Calculated properties

Si2SnGe (P31m) / PBEsol / shear modulus (Hill average) 45.13 GPa / Young's modulus (Hill average) 111.6 GPa / elastic constant C11 139.2 GPa / elastic constant C12 41.22 GPa / elastic constant C13 28.98 GPa / elastic constant C33 158.7 GPa